- P2* -> 2 P* on Si-terminated Mo3Si(110): r²SCAN+rVV10//rev-vdW-DF2 (remark: not checked against measurements; a bond is so stretched that an adsorbate may be little more than its pieces) reaction energy (each species adsorbed separately) -0.32 eV
- the aqueous cleavage of the B-O bond of B(OH)2-OSi(OH)3 (a cluster model of borosilicate glass) by HF, 3 further explicit waters, etchant at 1 mol/L, associative path: ωB97M-V/SMD//B3LYP-D4 (remark: this method missed its lab check) Gibbs energy of the reactant complex relative to the separated reactants (25 °C) 15.6 kJ/mol, Gibbs energy of the first transition state relative to the separated reactants (B-F forms and H transfer, 25 °C) 50.6 kJ/mol, Gibbs energy of the first intermediate relative to the separated reactants (adduct, 25 °C) 22.0 kJ/mol, Gibbs energy of the second intermediate relative to the separated reactants (adduct, 25 °C) 32.5 kJ/mol, Gibbs energy of the third transition state relative to the separated reactants (B-O breaks, 25 °C) 38.4 kJ/mol, Gibbs energy of the product complex relative to the separated reactants (25 °C) 13.1 kJ/mol
- gas-phase dissociative ionization e⁻ + In(CH2Ph)Cl2 → In(CH2Ph)Cl⁺ + Cl + 2 e⁻: B2GP-PLYP-D3(BJ)//ωB97X-D3(BJ) (remark: not checked against measurements) thermochemical threshold energy at 0 K 10.48 eV
- bare Ir(111), Cl atom (bonded to Mo, and to Ir of the surface; Cl-Mo 2.57 Å, Cl-surface Ir 2.38 Å; one of 2 alike) of intact adsorbed MoOCl4, coverage 0.98 per nm²: r²SCAN+rVV10 (remark: partly dissociated, with a bond stretched by over 18%; at best metastable, as a reacted form is lower) height above the adsorbate-free surface's top heavy atom 2.4 Å
- baddeleyite (ZrO2), interstitial Mg atom (Mg_i): r²SCAN with HSE06 band edges + a polaron self-interaction correction (remark: a lower state may be missing; the host's gap may be too narrow; the carriers probably lie mostly on the host's atoms) transition level above valence band (+2/+1) 4.39 eV, transition level below conduction band (+2/+1) 0.82 eV
- gaseous SnCl2I, name: dichloroiodotin: ωB97M-V without VV10//ωB97X-D3(BJ) dipole moment 2.00 D
- SiMe3(NHSiMe3) adsorbed on α-cristobalite SiO2(101) with 4.9 Si-CH3 per nm², coverage 0.61 per nm², intact: r²SCAN+rVV10 shortest nonbonded distance from adsorbate H to surface H 2.19 Å
- Si0.5Ge0.5(100)-(2×1), with one H on each dimer atom, Cl atom (bonded to Hf; one of 4 alike) of intact adsorbed HfCl4, coverage 0.82 per nm²: PBEsol ΔSCF on r²SCAN+rVV10 geometries (remark: not checked against measurements; one random arrangement of the alloy) core-level Cl 2p3/2 binding-energy shift (relative to Cl bonded to Hf in gaseous HfCl4) -1.86 eV
- elementary step C2H2* → CHC* + H* on NiSi(111) (Ni/Si termination, Si precoverage 13.0 nm⁻²), 1.16 nm² cell: harmonic transition-state theory on rev-vdW-DF2 (remark: this method missed its lab check on clean surfaces' barriers) log10 of the forward rate constant in s⁻¹ (200 °C) -2.7, log10 of the forward rate constant in s⁻¹ (300 °C) 0.1, log10 of the forward rate constant in s⁻¹ (400 °C) 2.1, log10 of the backward rate constant in s⁻¹ (300 °C, per site at unit coverages) 3.9, log10 of the reaction probability per collision from the gas (300 °C) 0.0
- interstitial O2 molecule in a-InGaZnO of composition In:Ga:Zn = 3:1:2: DD-PBE0 (remark: a learned potential made the glass; not checked against measurements, and a related check on crystals missed) standard deviation over sites beside voids of the effective correlation energy U 0.54 eV
- fluorinated α-Al2O3(0001), with 15.3 F per nm², reaction Al(Me2amd)2* + F* + H(Me2amd)(g) → Al(Me2amd)3* + HF(g) (Me2amd = N,N'-dimethylacetamidinate) at a top Al atom (originally bonded to 3 O and 3 F), 1.37 nm² cell: HSE06-D3(BJ)//r²SCAN+rVV10 (remark: not checked against measurements; a state may be metastable) reaction energy of the ligand's uptake 1.88 eV
- S + Te system (two neutral atoms in free space), lowest electronic state found, classical scattering by the repulsive part of the potential, S striking Te at rest, by laboratory energy: scalar-relativistic r²SCAN (remark: not checked against measurements) nuclear stopping cross section (at 125 eV) 179 eV Å², nuclear stopping cross section (at 375 eV) 317 eV Å², nuclear stopping cross section (at 1251 eV) 541 eV Å²
- N on O's site in amorphous In-Ga oxide (In:Ga = 3:1), at an O site originally bonded to Ga at 1.84 Å, Ga at 1.98 Å, In at 2.24 Å, In at 2.43 Å, Fermi level at the conduction band minimum, against ½N2 and ½O2: DD-PBE0 (remark: a learned potential made the glass; not checked against measurements, and a related check on crystals missed; one site in one model) formation energy (charge +1) 4.99 eV, formation energy (charge -1) 3.80 eV
- one silver atom on an unsupported 1H-phase MoS2 monolayer with one sulfur vacancy on the upper side: r²SCAN+rVV10 (remark: this method missed its lab check) binding energy (at its deepest site, against the free atom, positive if bound) 2.66 eV, energy relative to the free atom (at the transition state for passing through) 3.55 eV, energy relative to bulk Ag (at its deepest site) 0.51 eV, energy relative to bulk Ag (at the transition state for passing through) 6.72 eV, energy relative to an adatom on the pristine sheet (at its deepest site) -1.79 eV, energy relative to an adatom on the pristine sheet (at the transition state for passing through) 4.42 eV
- bare W(110), reaction HfCp2Cl2 → C10H9Cl2Hf* + H* (by C-H scission; HfCp2Cl2 = dichlorobis(cyclopentadienyl)hafnium) at a full inhibitor layer of bis(dimethylamino)dimethylsilane (bound by SiMe2(NMe2)2 → SiC4H12N* + C2H6N*; 1.3 per nm²), 1.48 nm² cell, gas at 10 Pa: transition-state theory on rev-vdW-DF2//r²SCAN+rVV10 (remark: not checked against measurements; the inhibitors move aside, over an unknown barrier; with estimated vibrations) Arrhenius activation energy of the reaction from the adsorbed state (250 °C) 1.29 eV, log10 of the rate constant of the reaction from the adsorbed state in s⁻¹ (250 °C) -0.4, log10 of the reverse rate constant in s⁻¹ (250 °C) 3.4, log10 of the reaction probability per collision (250 °C) -16.0
- [Ni(C2H8N2)(OH)(H2O)3]⁺ cation in water, octahedral, triplet, ligand bound by 2 amine N; ligand, in any protonation state: ethylenediamine: B3LYP-D4/C-PCM with no outer waters shortest bond length from Ni to the ligand's amine N 2.090 Å, longest bond length from Ni to the ligand's amine N 2.095 Å, bond length from Ni to hydroxide 2.027 Å, shortest bond length from Ni to water 2.156 Å, longest bond length from Ni to water 2.221 Å
- perovskite SrZrO3, (001) film at +2% biaxial strain, space group Pnma: DFT (LDA) (remark: not checked against measurements) strain energy relative to the stress-free cell 51.5 meV per formula unit, mean in-plane stress (positive if tensile) 6.2 GPa
- bare Si(100), with buckled dimers (p(2×2)) versus dried amorphous SiO2, with strained, exposed Si and 1.4 free OH per nm², initial uptake of PCl3 with no inhibitor, precursor at 10 Pa: transition-state theory on HSE06-D3(BJ)//r²SCAN+rVV10 (no better than guessing on published processes) (remark: r2SCAN+rVV10 missed its lab check on sticking probabilities; first steps on ideal surfaces, not a film's selectivity; one patch of a glass that a learned potential made; the limits are for a further step that takes 1 s or no time; the slab has a lower form; this approach missed its lab check on selectivity; uptake on bare Si may be too high) lower limit of log10 of the uptake rate on bare Si over that on dried SiO2 (400 °C) 3.4, lower limit of log10 of the uptake rate on bare Si over that on dried SiO2 (500 °C) 3.5, lower limit of log10 of the uptake rate on bare Si over that on dried SiO2 (600 °C) 3.6, upper limit of log10 of the uptake rate on bare Si over that on dried SiO2 (400 °C) 4.7, upper limit of log10 of the uptake rate on bare Si over that on dried SiO2 (500 °C) 6.3, upper limit of log10 of the uptake rate on bare Si over that on dried SiO2 (600 °C) 7.6
- substitutional Mn on the Mo site in freestanding 2H-MoSe2 monolayer: dielectric-dependent range-separated hybrid r²SCAN most stable charge with Fermi level in mid gap 0.00 e, highest stable charge 1 e, lowest stable charge -1 e
- Cu2O(100) slab with 5.6 bridge-bonded OH per nm² (native Cu oxide model), reaction O-H* + Hf(NMe2)4 → O-Hf(NMe2)3* + HNMe2 (Hf(NMe2)4 = tetrakis(dimethylamido)hafnium) at a full inhibitor layer of bis(dimethylamino)dimethylsilane (bound by SiMe2(NMe2)2 + H* → SiC4H12N* + C2H7N; 1.4 per nm²), less one molecule per cell,, 1.43 nm² cell, gas at 10 Pa: transition-state theory on r²SCAN+rVV10 (remark: not checked against measurements; the separated products may be too high; with estimated vibrations) Arrhenius activation energy of desorption of the gaseous product (250 °C) 0.47 eV, log10 of the prefactor of desorption of the gaseous product in s⁻¹ (250 °C) 16.8, log10 of the rate constant of desorption of the gaseous product in s⁻¹ (250 °C) 12.3
- regular Ga-O bonding site near the all-amorphous interface of Al2O3 on In3GaZn2O8, 0.4 Å into the amorphous Al2O3 from interface 1, total charge 0, reaction: Ga-O + NH3 → Ga-NH2 + H-O: r²SCAN+rVV10 (remark: one path at one site in one model; a doubtful saddle; no saddle lies above both ends; the products have a lower arrangement; not checked against measurements) reverse barrier 0.00 eV
- ZrN (space group Fm-3m), free-standing 1.37 nm thick (100) film, 6 atomic layers: RPBE on rescaled r²SCAN geometries (remark: not checked against measurements) excess energy over the bulk crystal (0 K) 0.127 eV/atom, excess energy per nominal surface area (0 K) 1.15 J/m²
- bare RuAl(110), surface Ru atom (bonded to 6 Al and 4 Ru, and to Cl and Mo of the adsorbate; 0.1 Å above the adsorbate-free surface's top heavy atom) beside reacted MoCl5 (split into Cl4Mo (on Al and Ru) and Cl (on Al and Ru)), coverage 1.00 per nm²: PBEsol ΔSCF on r²SCAN+rVV10 geometries (remark: its lab check passed, but had no case like this; other products may be lower) core-level Ru 3d5/2 binding-energy shift (relative to the substrate's own line) 0.11 eV
- free-standing (110) film of 3 cation layers cut from zinc blende (F-43m) GaN, indexed on a 4.5 × 4.5 × 4.5 Å cell, bare: one-shot HSE06 on r²SCAN+rVV10 orbitals and geometries (remark: not checked against measurements; the k-mesh can miss a band edge) ionisation energy (mean of both faces) 6.35 eV, electron affinity (mean of both faces) 3.97 eV, calculated band gap (counting any surface states) 2.38 eV